A Zn atom (with a share of the trapped electrons; neighbours O at 2.13, 2.15, 2.17 and 2.18 Å; nearest metal In at 2.64 Å; 2.59 Å from the defect) at interstitial H (charge -1; as a hydroxyl; nearest metals Ga at 2.5 Å, Ga at 2.6 Å, Zn at 2.6 Å, Ga at 2.8 Å and Zn at 2.9 Å) in a-InGaZnO₄ cooled at a rate of 270 × 10¹² K/s was studied in DFT-r2SCAN (remark: such values missed their lab check; a learned potential made the glass; it may ionize in a larger cell; metals trap two of the electrons, and in HSE06 such forms are almost never as stable as charge +1), where its ⁶⁷Zn quadrupolar coupling constant C_Q equals 16.2 MHz and its η_Q equals 0.55. Within LAK on r2SCAN geometries, a Ga atom (bonded to 4 O; 3.66 Å from the defect) at an O vacancy holding one H (charge -1; as H on metal; the missing O was bonded to 2 Ga and 2 Zn; nearest metals Ga at 1.8 Å, Ga at 2.2 Å, Zn at 2.4 Å, Zn at 2.6 Å and Zn at 2.9 Å) in amorphous mixed oxide of indium, gallium and zinc in the atomic proportions 1:3:6 (remark: such values missed their lab check; a learned potential made the glass; metals trap two of the electrons, and in HSE06 such forms are almost never as stable as charge +1) is found to have a ⁷¹Ga C_Q of 13.5 MHz. Within r2SCAN+SOC + Boltzmann transport with a constant mean free path, Ca₃Au₄ (R3̄, no. 148) (relaxed using the r2SCAN functional) (remark: not checked against measurements) is found to have a transverse orbital magnetoresistance ratio averaged over three axes for field times mean free path of 100 T nm of 3.5 %, a transverse orbital magnetoresistance ratio averaged over three axes for field times mean free path of 1000 T nm of 90 %, a longitudinal orbital magnetoresistance Δρ/ρ at Bℓ = 100 T nm, averaged over three axes of 1.7 % and a longitudinal orbital magnetoresistance Δρ/ρ at Bℓ = 1000 T nm, averaged over three axes of 33 %. An H atom (neighbours Ga at 2.04 Å (which has 4 O), Ga at 2.14 Å (4 O); nearest O at 2.00 and 2.09 Å) with the most spin in its sphere at interstitial H (charge 0; as H on metal; nearest metals Ga at 2.0 Å, Ga at 2.1 Å, Ga at 2.3 Å, Ga at 2.5 Å and Ga at 3.0 Å) in amorphous Ga-Zn mixed oxide with a molar Ga-to-Zn ratio of 5:1 was studied in LAK on r2SCAN geometries (remark: a learned potential made the glass; this form is never the stable one in HSE06), where its s-channel spin population in the atom's projector augmented-wave sphere equals 0.291 electrons. Zn on Sn's site in free-standing monolayer SnO was studied in DFT-HSE06 (remark: such sites, shapes and spins missed their lab check), where its M_tot (spin only, q = +2) equals 0.0 Bohr magnetons, its nearest-neighbor distance of the Zn atom (to O) in the +2 charge state equals 1.86 Å, its net Bader charge of Zn in the +2 charge state equals 1.29 e, its M_tot (spin only, q = +1) equals 1 Bohr magnetons, its nearest-neighbor distance of the Zn atom (to O) in the +1 charge state equals 1.97 Å and its net Bader charge of Zn in the +1 charge state equals 1.32 e. Within r2SCAN+rVV10, the reaction SiH2I2(g) → SiH2I* + I* (dissociative adsorption) at two neighbouring rebonded atoms at a step's foot (bare Si and bare Si) on 2×1-reconstructed Si(001) with rebonded SB steps, otherwise H-terminated (cell cross-section 4.73 nm² parallel to the surface) is found to have a r(Si-Si), bond formed, in the product geometry of 2.36 Å and a d_I-Si (new bond, final state) of 2.49 Å. Within ωB97M-V//ωB97X-D3(BJ), gaseous HfCpH2 (name: (cyclopentadienyl)dihydridohafnium) (remark: a ground state's spin is unsure) is found to have an energy change of the anion on relaxation from the neutral geometry of -0.07 eV. the elementary step CH₂CHCHCH₂O* + O* → CH₂CHCCH₂O* + OH* on Ru(101̄1) was studied in harmonic transition-state theory on r2SCAN+rVV10//rev-vdW-DF2 (remark: the same calculation in rev-vdW-DF2 missed its lab check on barriers), where its log10(k_f/s⁻¹) at 200 °C, per site at unit coverages equals 0.4, its log10(k_f/s⁻¹) at 300 °C, per site at unit coverages equals 2.7, its log10(k_f/s⁻¹) at 400 °C, per site at unit coverages equals 4.3 and its log10(k_rev/s⁻¹) at 300 °C, per site at unit coverages equals 3.2. Within DFT-r2SCAN, interstitial C in CoAl (Pm-3m) (under 1 bar each of CH4 and H2, if no compound forms) (remark: not checked against measurements; run without spin, though r2SCAN would give the crystal moments) is found to have a log10 of the carbon solubility (atoms per host atom) at 100 °C of -58.7, a log10 of the carbon solubility (atoms per host atom) at 400 °C of -30.2 and a log10 of the carbon solubility (atoms per host atom) at 800 °C of -16.7. Within one-shot HSE06 on r2SCAN+rVV10 orbitals and geometries, a free-standing (112)-oriented anatase TiO₂ film (I41/amd, 4 cation layers thick) (bare surfaces) (remark: not checked against measurements; one-shot gaps come out too wide in this compound; the k-mesh can miss a band edge) is found to have an EA (average of both surfaces) of 4.46 eV and a theoretical VBM–CBM gap (counting any surface states) of 4.46 eV. Within r2SCAN+rVV10//rev-vdW-DF2, AlF₂* → AlF* + F* on Mo(111) (remark: the same calculation in rev-vdW-DF2 missed its lab check) is found to have an activation barrier relative to the adsorbed reactant of 0.84 eV. F on O's site next to a vacancy of O in alpha-quartz SiO2 (P3221) (charge 0, spin 1/2, about C1 symmetry, nucleus: O with 2 Si at 1.61 to 1.62 Å, 3.19 Å from the atom with the most spin) was studied in DD-PBE0 on HSE06 geometries, where its isotropic part of the ¹⁷O hyperfine tensor equals -18.9 MHz, its anisotropic ¹⁷O hyperfine coupling constant b (A∥ = a + 2b) equals -2.18 MHz, its C_Q(¹⁷O) equals -5.57 MHz and its Voronoi spin population of the atom equals 0.033 electrons. the 2-electron reduction of aqueous [Sn(OH)₅(H₂O)]⁻ to [Sn(OH)₃]⁻ with uptake of 2 H⁺ and loss of 3 H₂O was studied in ωB97M-V/SMD//B3LYP-D4 with 12 explicit outer waters (remark: the method's mean absolute error on like measurements is 0.19 V), where its standard electrode potential relative to the standard hydrogen electrode (SHE) equals 0.02 V. 4H-SiC (P63mc) with Al on 2.78% of the Si sites (1.3×10²¹ cm⁻³) (periodic array of neutral dopants, site beside 4 C (hexagonal), at the undoped r2SCAN lattice, site symmetry 3m, no spin-orbit coupling) was studied in TASK on r2SCAN geometries (remark: not checked against measurements; another form is close in energy, and other methods may prefer it), where its doping shift ΔE_v of the lowest-energy component of the split VB edge equals -0.436 eV, its spectral weight w of the lowest-lying state split from the VB edge equals 9 %, its dopant-induced energy shift of the second-lowest-lying state split from the valence-band edge equals 0.105 eV and its share of the valence-band-edge spectral weight in the second-lowest split level equals 90 %. wurtzite GaN alloyed with B at 4.17% of the cation sites ((0001) film, biaxial strain ε = +1%, one Ga₄₆B₂N₄₈ quasirandom cell, no domain walls) was studied in r2SCAN+rVV10 (remark: not checked against measurements), where its C11 equals 355 GPa, its C12 equals 122 GPa, its C13 equals 96 GPa, its C33 equals 393 GPa and its C44 equals 102 GPa. A surface Si atom (bonded to 4 Ni and Si, and to N of the adsorbate; level with the adsorbate-free surface's top heavy atom) beside intact adsorbed HNEt2 on bare (010) surface of NiSi (space group Pnma, b < a and b < c) (surface coverage 0.89 nm⁻²) was studied in PBEsol ΔSCF on r2SCAN+rVV10 geometries (remark: its lab check passed, but had no case like this; the thin slab distorts; the surface is metastable, as it has a lower form), where its Si 2p3/2 core-level binding energy relative to E_F (calibrated against one experimental peak) equals 99.98 eV and its binding energy offset of the silicon 2p3/2 photoemission peak from the substrate's own peak equals 0.21 eV. Within DFT-r2SCAN, a Ga atom (with a share of the trapped electrons; neighbours O at 1.86, 1.88 and 1.94 Å; nearest metal In at 2.66 Å; 1.47 Å from the defect) at an O vacancy (charge 0; the missing O was bonded to 3 In and 1 Ga; nearest metals Ga at 1.5 Å, In at 1.8 Å, In at 2.4 Å, In at 3.3 Å and Ga at 3.3 Å) in amorphous In-Ga mixed oxide with a molar In-to-Ga ratio of 3:1 (remark: not checked against measurements; a learned potential made the glass; with the core hole its sign may differ) is found to have a Ga 1s binding energy shift without final-state effects, relative to the Ga average in the defect-free film of 0.23 eV and an initial-state ΔBE(Ga 1s) vs. the same atom without the defect of 0.12 eV. ZrO₂ + 3.12 at.% Te (cation basis), orthorhombic Pbca, antipolar (zero pressure, one Zr₃₁TeO₆₄ SQS) was studied in HSE06 on r2SCAN+rVV10 geometries (remark: not checked against measurements), where its energy of the highest filled state with respect to the polar Pca2_1 phase's, with the anions as the alignment reference equals 0.03 eV and its conduction-band offset relative to the polar Pca21 phase (anion-aligned) equals -0.18 eV. gaseous TiOCl2 (name: dichlorooxotitanium) was studied in ωB97X-D3(BJ), where its E_ZPE equals 0.153 eV. Within ωB97M-V//ωB97X-D3(BJ), the gas-phase dissociative electron attachment e⁻ + MoCp(allyl)(CO) → MoCp(CO)⁻ + allyl (remark: not checked against measurements; a ground state's spin is unsure) is found to have a thermodynamic threshold (T = 0 K) of 2.65 eV. Within ωB97M-V/SMD//B3LYP-D4, H₂PO₄⁻-assisted hydrolysis of the Si–N bond in Si(NH₂)₂F-NHSiH₃ (a silicon nitride cluster model) in aqueous solution (3 extra explicit H2O, [etchant] = 1 M, associative pathway) (remark: this method missed its lab check) is found to have a Gibbs free energy of the fourth intermediate (adduct) relative to the separated reactants at 25 °C of -29.9 kJ/mol, a Gibbs energy of the fifth transition state relative to the separated reactants (Si-O forms, 25 °C) of -7.3 kJ/mol, a relative Gibbs energy of intermediate 5 (adduct, 25 °C, separated reactants = 0) of -17.7 kJ/mol, a relative Gibbs energy of adduct IM6 at 25 °C (separated reactants = 0) of -41.6 kJ/mol, a Gibbs energy of the seventh transition state relative to the separated reactants (H transfer, 25 °C) of -31.9 kJ/mol and a ΔG(INT7) vs. separated reactants (adduct, 25 °C) of -50.1 kJ/mol. Within r2SCAN + transition-state theory with r2SCAN vibrations, the Al adatom on a CsCl-type NiAl(111) surface whose outermost layer is aluminum (bulk-truncated surface, most stable termination) (remark: this method missed its lab check on pure metals' adatoms; this ideal face wouldn't be stable in equilibrium) is found to have a log10 of the single-defect diffusivity in cm² s⁻¹ at 300 °C of -8.7, a log10 of the mass-transfer surface diffusivity δ_s·D_s in cm^3/s at 100 °C, stoichiometric composition of -25.5, a log10 of the mass-transfer surface diffusivity δ_s·D_s in cm^3/s at 300 °C, stoichiometric composition of -19.7 and a log10 of the mass-transfer surface diffusivity δ_s·D_s in cm^3/s at 400 °C, stoichiometric composition of -18.2. SiH₂* → SiH* + H* on Ir(211) was studied in rev-vdW-DF2 (remark: this method missed its lab check; the saddle is mainly another motion than the bond's breaking), where its activation barrier relative to the adsorbed reactant equals 0.06 eV. Within r2SCAN+rVV10//rev-vdW-DF2, solid rhodium formation via Rh(CH₂CHCH₂)₃(g) + 3/2 CH₃CH(CH₃)OH(g) → Rh(s) + 3/2 CH₃C(CH₃)O(g) + 3 CH₃CHCH₂(g) (remark: this method missed its lab check, putting depositions too far uphill) is found to have a ΔE_el for the reaction of -0.70 eV, a ΔG at 200 °C with each gas at 1 bar of -2.76 eV, a ΔG at 300 °C with each gas at 1 bar of -3.16 eV and a ΔG at 400 °C with each gas at 1 bar of -3.55 eV. Within r2SCAN+rVV10, a free-standing Hf₀.₅Zr₀.₅O₂ slab (parent phase: monoclinic P21/c, orientation: (1̄11), cation layers: 6) (ordered in alternate Hf and Zr planes, 2×1 simulation cell, zero adsorbate coverage) (remark: this method missed its lab check) is found to have a Δd_1,2/d_bulk (cation layers counted from the surface, average of both surfaces) of 0.5 %, a Δd_2,3/d_bulk (cation layers counted from the surface, average of both surfaces) of 0.2 % and a Δd_3,4/d_bulk (cation layers counted from the surface, average of both surfaces) of 0.2 %. Within ωB97M-V/SMD//B3LYP-D4 with no outer waters, the aqueous conversion of [Ba(H2O)9]²⁺ (capped square antiprismatic, singlet) to [Ba(H2O)7]²⁺ (capped trigonal prismatic, singlet) (balanced with H2O(l)) (remark: not checked against measurements) is found to have a standard ΔG at 25 °C of 1.1 kJ/mol. the asymmetric 48.9° grain boundary (1 -4 0)/(-10 -2 7) (Σ51) in L12 Al3Sc was studied in r2SCAN + Landauer transport (remark: this method missed its lab check on pure metals' clean boundaries), where its resistance–area product (RA) equals 2.01 fΩ m², its average electron reflection coefficient, incident from the (1 4̄ 0) grain equals 54.1 %, its average electron reflection coefficient, incident from the (1̄0 2̄ 7) grain equals 53.0 % and its area-normalised Landauer conductance, G/A equals 0.2661 ×10¹⁵ S/m². One N2 molecule in amorphous SiO2 with one OH group to six Si (modelled as Si36O75H6) was studied in r2SCAN on r2SCAN+rVV10 geometries (remark: not checked against measurements; the glass is a bond-switching model; in some cells the top is approximate, as no saddle converged, or the barrier is only a lower bound for its path), where its overall permeation barrier along the optimal minimum-energy path (MEP) through the glass, referenced to the isolated gas species (5-cell median) equals 1.03 eV and its median diffusion barrier over 5 cells (highest point on the lowest-barrier path through the glass, relative to the lowest-energy site) equals 1.06 eV. A Zn atom (bonded to 4 O; 2.50 Å from the defect) at interstitial H (charge +1; as a hydroxyl; nearest metals Ga at 2.5 Å, Zn at 2.5 Å, Zn at 2.5 Å, Zn at 2.6 Å and Zn at 2.9 Å) in amorphous In-Ga-Zn oxide (In:Ga:Zn = 1:1:4) was studied in DFT-r2SCAN (remark: not checked against measurements; a learned potential made the glass; without the cell's charged background, about 0.2 eV higher per unit of positive charge; with the core hole its sign may differ), where its Zn 1s binding energy shift without final-state effects, relative to the Zn average in the defect-free film equals 0.01 eV and its initial-state ΔBE(Zn 1s) vs. the same atom without the defect equals 0.51 eV. GaN (wurtzite), Mg content 4.17% and Ti content 4.17% of cation sites (zero pressure, one Ga₄₄Mg₂Ti₂N₄₈ SQS) was studied in r2SCAN+rVV10, where its effective coordination of N atoms equals 4.0 and its mean N bond length equals 1.947 Å. Within PBEsol on rescaled r2SCAN geometries, an isolated 0.63 nm thick (110) slab of RuAl (ruthenium aluminide) (Pm3̄m, no. 221) (3 ML thick) is found to have a DOS at E_F of 0.953 states/(eV atom). Within r2SCAN+rVV10, antipolar orthorhombic (Pbca) ZrO2 with Si on 12.5% of the cation sites, with the dopants filling adjacent cation planes in turn, normal to the polar phase's a axis (Zr₂₈Si₄O₆₄ cell at its equilibrium lattice parameters) is found to have a V/N_cation of 32.88 Å^3.